Calculated properties

Task: estimate the hybrid DFT (HSE06) result for MoCoMn2O6 (space group R3, No. 146) (remark: doubtful).
Answer: calculated band gap 0.00 eV

Q: What does PET-OMAD-S (machine-learned potential) give for InVZrC (space group P-3m1, No. 164)?
A: The C44 is 79.15 GPa, the νH is 0.245, the longitudinal acoustic velocity (polycrystalline average) is 5.619 km s⁻¹, the transverse sound velocity vt of the polycrystalline aggregate is 3.264 km s⁻¹ and the elastic-constant Debye temperature TD is 433.3 K.

Task: estimate the hybrid DFT (HSE06) result for AlAgSe2 (space group P-4m2, No. 115).
Answer: calculated lowest direct bandgap 1.839 eV
As measured, AlAgSe2 (chalcopyrite, I-42d) has a band gap of 2.55 eV.

Task: estimate the hybrid DFT (HSE06) result for GaCa3O (space group Pm-3m, No. 221).
Answer: ΔHf -1.39 eV atom⁻¹

Task: estimate the SevenNet-l3i5 (machine-learned potential) result for TaW2C2 (space group Immm) (remark: without LO-TO splitting).
Answer: highest-frequency Γ mode without LO–TO splitting 598 cm⁻¹

Task: estimate the DFT (LDA) result for SiGeS2Se2 (space group C2/m).
Answer: N(E) within ~0.4 eV of EF 0.243 states/eV per atom

Task: estimate the DFT (r2SCAN) result for WTiCN (space group R3m) (at 7.5 GPa).
Answer: unit cell dimension a 3.018 Å, unit cell dimension c 14.95 Å, calculated density 10.89 g cm⁻³, average nearest-neighbor distance 2.110 Å and mean bond length between the W site and its 6 nearest neighbours 2.157 Å

Q: What does DFT (PBEsol) give for Ga2Li2S3Se (space group C2, No. 5)?
A: The average volume per atom is 20.5 Å³/atom.

Task: estimate the PET-MAD-S 1.6 (machine-learned potential) result for Zn2HgSe2Te (space group Cm) (+0.75% shear strain between [100] and [010]).
Answer: ΔE vs. the undeformed cell 0.132 meV/atom and τ 0.170 GPa

Task: estimate the HSE06+D3(BJ) result for Pt3MgO8 (space group R-3m, No. 166) (remark: without LO-TO splitting).
Answer: highest-frequency Γ mode without LO–TO splitting 651 cm⁻¹

Task: estimate the hybrid DFT (HSE06) result for Al7N2P4As (space group R3m, No. 160) (on the lattice of Ga7N2P4As).
Answer: calculated band gap 0.52 eV

Q: What does DFT (r2SCAN) give for Al3TiRh4 (space group P4/mmm)?
A: The average volume per atom is 13.6 Å³/atom.

Task: estimate the PET-OMat-S (machine-learned potential) result for In2Zn2FePdTi2 (space group P-4m2, No. 115).
Answer: bulk modulus 114 GPa

Q: What does DFT (r2SCAN) give for chalcopyrite ZnGeSb2?
A: The average volume per atom is 28.5 Å³/atom.

Q: What does hybrid DFT (HSE06) give for AgBSeS (space group Cc, No. 9) (remark: doubtful: it relaxed to a cell whose proportions differ from the given one's by over 8%)?
A: The average volume per atom is 23.4 Å³/atom.

Task: estimate the DFT (r2SCAN) result for W2NiCoSb4 (space group P-3m1, No. 164).
Answer: calculated density 10.91 g cm⁻³, average nearest-neighbor distance 2.595 Å, unit cell dimension a 3.753 Å, unit cell dimension c 12.13 Å and mean bond length between the Sb site and its 6 nearest neighbours 2.649 Å